First-principles data

crystal, space group, case, method, remark, surface energy per unit area [J/m^2]
post-perovskite magnesium metagermanate, "Cmcm, orthorhombic", "(110) facet, 10.8-Å-thick slab", LDA, doubtful: it includes the strain energy of another functional's geometry, 1.88
AgAu8, "I4/mmm, tetragonal", "(110) facet, 6.1-Å-thick slab", PBEsol, -, 1.17